{"compound": "Al4MgZnS8", "space_group": "F-43m", "method": "DFT (PBEsol)", "calculated minimum direct band gap [eV]": 2.436}
{"compound": "SnGeSb4Te8", "system": "atomically thin sheet", "method": "DFT (PBE)", "calculated minimum direct band gap [eV]": 0.781}
{"compound": "tetragonal SrCaHf2O6", "space_group": "P4/mmm, #123", "method": "DFT (PBE)", "calculated minimum direct band gap [eV]": 3.788}
{"compound": "trigonal SiSSe", "space_group": "P3m1, #156", "method": "PBE+D3(BJ)", "calculated minimum direct band gap [eV]": 1.443}